compound	space group	system	theory	remark	result
β-Si3N4(0001) functionalized with NH2 at 6.0/nm² and NH at 6.0/nm²	-	band of the N-H stretch of weakly hydrogen-bonded NH bonded to two Si (2 modes per cell) at the reacting site after the step N-H* + N-Hf(NH2)3* → (N)2Hf(NH2)2* + NH3 (earlier: HfCl4 binds at N-H and loses Cl as HCl, then NH3 replaces the grafted group's Cl with NH2, releasing HCl (three times)), lateral cell size 1.5 nm²	DFT (PBEsol)	such values missed their lab check in r2SCAN+rVV10; the product may have lower forms	intensity-weighted mean harmonic frequency 3280 cm-1
α-cristobalite SiO2(101) with a single-silanol density of 4.9 nm⁻²	-	band of the bend of OH bonded to Si (mixed with the Si-O stretch of OH bonded to Si; the lower in wavenumber of 2 such; one mode per cell) at the reacting site before the step Hf-O-H* + AlMe3 → Hf-O-AlMe2* + CH4 (earlier: HfCl4 binds at O-H and loses Cl as HCl, then H2O replaces the grafted group's Cl with OH, releasing HCl (three times)), lateral cell size 1.6 nm²	r2SCAN+rVV10	such values missed their lab check in r2SCAN+rVV10	band position (harmonic approximation) 987 cm-1
aqueous conversion of [In(C3H7NO2)(OH)(H2O)4]²⁺ (octahedral, singlet, ligand bound by 1 carboxyl O, protonated at amine N) to [In(C3H7NO2)(OH)(H2O)5]²⁺ (pentagonal bipyramidal, singlet, ligand bound by 1 carboxyl O, protonated at amine N)	-	balanced by liquid water; ligand, in any protonation state: L-alaninate	ωB97M-V/SMD//B3LYP-D4 with no outer waters	not checked against measurements	standard Gibbs energy change at 25 °C 21.8 kJ/mol
the reaction SiHBr2* → SiHBr* + Br* on Si-terminated hexagonal MoSi2(10-11)	-	-	rev-vdW-DF2	this method missed its lab check; the surface itself rearranges; a bond is so stretched that an adsorbate may be little more than its pieces; the path may not begin at the reactant's pose	ETS − EIS, with the adsorbed reactant as initial state 0.20 eV
pristine hexagonal La2O3(0001)	-	Hf atom (bonded to 4 N, and to O of the surface) of intact adsorbed Hf(NMe2)4, adsorbed at a surface density of 0.83 × 10¹⁴ per cm²	r2SCAN ΔSCF on r2SCAN+rVV10 geometries	its lab check passed, but had no case like this; its calibration, in a metal, may not carry over; a little less sure, as it converged slowly; less sure for a transition metal in a compound	Hf 4f7/2 binding energy (referenced to the vacuum level of the adsorbate-free surface, calibrated to one measured line) 19.90 eV
Si nitride Si-N scission by HF (Si(NH2)2(OH)-NHSiH3 cluster, aqueous phase)	-	no additional explicit H2O molecules, 1 mol/L etchant, associative route	ωB97M-V/SMD//B3LYP-D4	this method missed its lab check; the change with temperature is unreliable; probably overstates the barrier, as another protonated group would leave first; ωB97M-V's Si-N barriers are far below those from measured etch rates	activation free energy at 80 °C (largest rise from the reactants or any earlier minimum) 117.1 kJ/mol; lg(k/s⁻¹) per bond from Eyring theory at 80 °C and c(etchant) = 1 mol/L -4.5
Re4 cluster adsorbed on the clean (-111) surface of monoclinic HfO2	-	adsorbed without reacting with the surface	DFT (PBEsol)	the same calculation in r2SCAN+rVV10 missed its lab check; rests on an intact structure that is metastable against reacting with the surface	heaped or upright form energy, taken relative to the flat-lying form 0.41 eV
diamond cubic elemental silicon	-	substitutional Ti (Ti_Si), neutral charge state	HSE06 (partly with r2SCAN force constants) + T-matrix	not checked against measurements; from a small supercell, whose images affect the defect strongly	lowest phonon scattering resonance frequency (sharp or broad) from phase-shift analysis 2.8 THz
AlAs	F-43m	recoiling As atom, bonded to 4 Al, 144-atom cell at 0 K, kicked along [-0.2 -1 -0.57], 29° from pointing at a bonded neighbour, on a line that passes 1.2 Å from the Al atom 2.1 Å ahead	r2SCAN molecular dynamics	not checked against measurements; from the kinematics of one head-on collision with a free atom	kinematic threshold energy Eth of incident H ions for any lasting lattice damage 542 eV; kinematic threshold energy Eth of incident He ions for any lasting lattice damage 147 eV; kinematic threshold energy Eth of incident B ions for any lasting lattice damage 64.4 eV; kinematic threshold energy Eth of incident F ions for any lasting lattice damage 44.0 eV; kinematic threshold energy Eth of incident Ar ions for any lasting lattice damage 31.3 eV; kinematic threshold energy Eth of incident As ions for any lasting lattice damage 28.4 eV
ordered Ga0.875Al0.125As	F-43m, #216	Fe interstitial (Fe_i), atomically ordered alloy	DFT (r2SCAN)	a lower state may be missing	unpaired electron number in the q = +2 state 4; unpaired electron number in the q = +1 state 3; unpaired electron number in the q = 0 state 2; m_loc(Fe), q = +2, PAW-sphere projection 3.10 μ_B; m_loc(Fe), q = +1, PAW-sphere projection 2.77 μ_B; m_loc(Fe), q = 0, PAW-sphere projection 2.22 μ_B
gaseous TeH(NiPr2)	-	name: (diisopropylamido)hydridotellurium	ωB97M-V//ωB97X-D3(BJ)	-	weight of N-centered 2p orbitals in the vertical-ionization hole orbital 71 %; weight of C-centered 2p orbitals in the vertical-ionization hole orbital 15 %; weight of H-centered 1s orbitals in the vertical-ionization hole orbital 8 %; r_rms (ionized orbital, vertical ionization) 1.7 Å
GaN:Ca,Ti (8.33 and 8.33 cat%, respectively), layered hexagonal structure with the layers fixed flat	-	epitaxially strained to the (0001) plane of the wurtzite phase at -2% biaxial strain, single Ga40Ca4Ti4N48 SQS	DFT (LDA)	not checked against measurements	a-axis length 3.148 Å; unit-cell parameter c 5.210 Å
HfSSe-on-HfSe2 bilayer, AbC AbC stacked, with the HfSSe layer ordered Se-Hf-S upward	-	atomic planes listed from the bottom, A/B/C for anions, layers strained to share one in-plane unit cell	DFT (LDA)	not checked against measurements; rough, as the gap is nearly or fully closed	vertical separation between the closest atomic planes of neighboring layers 2.852 Å; out-of-plane potential difference (top minus bottom, in vacuum) 60.9 mV; rigid-layer shear mode frequency 18.3 cm-1; layer-breathing mode (LBM) frequency for rigid layers 32.9 cm-1
clean titanium-terminated TiN(111) surface	-	etch step SF6(g) → 6 F (each on 3 Ti) + S (on 3 Ti) (SF6 breaking its S-F bond), lateral cell area of 0.93 nm²	r2SCAN+rVV10	not checked against measurements; its electronic state is in doubt; r2SCAN+rVV10's magnetism here may be an artefact	adsorption energy before reaction (negative if bound) -0.21 eV
m-zirconium(IV) oxide	-	Ga–Cl defect pair (Ga_Zr–Cl_O), charge +1, spin 1/2, on the O site with 3 Zr at a mean 2.09 Å, about C1 symmetry, nucleus: O with 1 Ga at 1.89 Å and 2 Zr at 2.10 to 2.13 Å, 2.72 Å from the atom with the most spin	r2SCAN on HSE06 geometries	this charge is never the stable one	electric quadrupole interaction constant eQV_zz/h of O-17 -3.41 MHz; Voronoi spin population of the atom 0.025 electrons
antipolar orthorhombic Pbca Hf0.5Zr0.5O2	-	epitaxially strained to the (101) plane of the polar phase at +1% biaxial strain, in its own lowest-energy orientation, single Hf16Zr16O64 SQS	HSE06 on r2SCAN+rVV10 geometries	not checked against measurements	calculated VBM–CBM gap 5.59 eV
bare r-SnO2(110) (r = rutile)	-	ligand transfer O* + PF5 → O-PF4* + F*, which hands F to a top Sn atom (originally bonded to 5 O), lateral cell area of 1.29 nm²	r2SCAN+rVV10	sensitive to the slab's thickness	ZPE correction to the adsorption energy before reaction 0.04 eV; ΔZPE of reaction (separated reactants → product) 0.03 eV
product adduct in the gas-phase ligand-exchange reaction of WO2Cl2 with Al(C2H5)3 to give WO2(C2H5)Cl and Al(C2H5)2Cl	-	2S+1 = 1	ωB97X-D3(BJ)	-	W–Cl distance (bond broken in the reaction) 2.68 Å; W-Cl Mayer bond order (bond broken by the reaction) 0.45; Al–C distance (bond broken in the reaction) 4.09 Å; Al-C Mayer bond order (bond broken by the reaction) 0.00; distance between the W and C atoms that become bonded in the reaction 2.10 Å; Mayer bond index of the W-C bond that the reaction creates 1.06
the aqueous oxidation of the Ge-Ge bond of GeH2(GeH3)-GeH3 (a cluster model of germanium) by HO2⁻	-	1 further explicit water, etchant at 1 mol/L, one-step oxidation	r2SCAN-D4/SMD//B3LYP-D4	this method missed its lab check; the change with temperature is unreliable; with so few waters the barrier may be far off; ωB97M-V's barriers for Ge and SiGe are far above those from measured etch rates	lg(k/s⁻¹) per bond from Eyring theory at 80 °C and c(etchant) = 1 mol/L 1.1
antipolar o-HfO2 (Pbca) with 6.25% of cation sites occupied by Sc and 6.25% by P	-	no applied stress, one SQS realization with cell contents Hf28Sc2P2O64	DFT (r2SCAN)	not checked against measurements	shortest edge length of the pseudo-cubic unit cell 5.032 Å; pseudocubic lattice parameter bpc, with apc ≤ bpc ≤ cpc 5.078 Å; longest pseudocubic axis 5.206 Å
P substituting for Ti at the coincidence interface of C54 TiSi2(001) with bcc Ta(110)	-	one solute atom per 1.18 nm², matched at 6:15 surface cells, rotated by 10.7°, Ta strained by 1.6% and 0.2%, with a the shortest axis and c the longest	DFT (PBEsol)	not checked against measurements; an idealized interface, with no sites tried inside the Ta; the solute relaxes over 1 Å off that site	ΔE_seg for the lowest-energy segregation site, bulk TiSi2 substitutional reference (negative = attractive) -3.37 eV
GaP (space group F-43m) doped with 7.7×10²⁰ cm⁻³ Si occupying 3.12% of the P sublattice	-	periodic charge-neutral doping, pristine r2SCAN lattice constants, SOC not included	HSE06 on r2SCAN geometries	not checked against measurements	E_VBM − EF 0.200 eV; conduction band minimum relative to the Fermi level 2.310 eV
zircon-type hafnium(IV) silicate	-	Pd interstitial (Pd_i), most stable configuration on the diffusion path	hybrid DFT (HSE06)	not checked against measurements	lowest eigenvalue of the elastic dipole tensor in charge state 0 (positive for lattice expansion) 12.3 eV; P2 (q = 0), elastic dipole tensor eigenvalue with P1 ≤ P2 ≤ P3 (positive for expansion) 14.6 eV; elastic dipole tensor, max. principal value (q = 0, > 0 for expansion) 17.9 eV
gaseous Nb(NEt2)2	-	name: bis(diethylamido)niobium	G0W0@ωB97X-D3(BJ)//ωB97X-D3(BJ)	not checked against measurements	vertical ionization energy from occupied level 19 (counted from the HOMO, degenerate levels as one) 22.7 eV; vertical ionization energy from occupied level 20 (counted from the HOMO, degenerate levels as one) 24.3 eV; vertical ionization energy from occupied level 21 (counted from the HOMO, degenerate levels as one) 27.0 eV; vertical ionization energy from occupied level 22 (counted from the HOMO, degenerate levels as one) 37.3 eV; vertical ionization energy from occupied level 23 (counted from the HOMO, degenerate levels as one) 38.5 eV
dissociation of adsorbed CH3C(CH)N into adsorbed CH3CN and CH on Ni/Si-terminated NiSi(010) (lattice parameters b < a < c)	-	-	rev-vdW-DF2	not checked against measurements	ΔEr (each adsorbed species calculated separately) 0.09 eV
wolfram	Im-3m, #229	randomly placed Cu atoms on W sites, concentration of 12.0 per 100 host sites	r2SCAN on PBEsol geometries	-	rough proportion of the projected density of states (PDOS) at the Fermi energy due to tungsten 91 %; rough proportion of the projected density of states (PDOS) at the Fermi energy due to copper 9 %
gas-phase dissociative electron attachment e⁻ + Mn(OH)(Me-amd) → Mn(Me-amd) + OH⁻	-	Me-amd: N,N'-dimethylacetamidinato	B2GP-PLYP-D3(BJ)//ωB97X-D3(BJ)	not checked against measurements	thermochemical threshold at 0 K 2.68 eV
bare Al(111) surface	-	ordered monolayer of the thiol C7H8S (R-SH → RS* + ½ H2, R = benzyl)	rev-vdW-DF2	this kind of calculation missed its lab check	most favourable monolayer density in terms of energy per molecule (of 3.63, 4.15 and 4.84) 3.63 molecules/nm²
(010)-oriented monoclinic HfO2 between two (001)-oriented TiN electrodes	-	Ti atom (bonded to 4 N at 2.00 to 2.09 Å, 1 F at 2.27 Å and 1 O at 2.29 Å; bonded to the added F; in the electrode's outer plane) at F on N's site (in the electrode's outer plane) in a stack	PBEsol ΔSCF on r2SCAN geometries	atoms' shifts narrowly missed their lab check; one small model of the interface; the stack has a lower, rebuilt form	change in the same atom's Ti 2p binding energy on introducing the defect -0.15 eV; initial-state part of the defect-induced Ti 2p BE shift (same atom, with vs. without the defect) -0.11 eV; final-state (screening) contribution to the Ti 2p binding energy shift relative to the same atom in the defect-free structure -0.04 eV
H3PO4-driven scission of the Ge–O bond of Ge(GeH3)(OH)2–OGeH3, a cluster model of native germanium oxide, in aqueous solution	-	3 additional explicit H₂O, etchant at 1 mol L⁻¹, associative reaction path	PBE0-D3(BJ)/SMD//B3LYP-D4	this method missed its lab check; no saddle was found, so a constrained structure stands in for it	Gibbs free energy of TS2 (Ge–O bond cleavage) relative to the separated reactants at 25 °C 26.5 kJ/mol
fluorinated anatase TiO2(101), with 5.2 terminal F and 5.2 bridging F per nm²	-	recoil ejection of O from the surface, 11.64 eV O recoil perpendicular to and away from the surface, site 1.99 Å below the outermost atom, 3 O–Ti surface bonds, cell area 1.16 nm², 0 K, one run	r2SCAN molecular dynamics	-	O kinetic energy perpendicular to the surface at 61.01 fs 0.48 eV; O kinetic energy perpendicular to the surface at 88.01 fs 0.24 eV
MoOBr2* dissociation into MoOBr* and Br* on Si-terminated Mo3Si(110) with 11.8 preadsorbed O atoms per nm²	-	simulation cell of 1.35 nm² in the surface plane	rev-vdW-DF2	the layer has a lower arrangement that the search missed; the saddle has no imaginary mode on a rigid slab; the surface itself rearranges; the layer rearranges into a higher form than its reference, and a lower one may exist	breaking Mo-Br bond distance at the TS 3.27 Å; net atomic Bader charges summed over the adsorbate in the transition state -1.46 e; change in forward activation energy on including zero-point energy -0.01 eV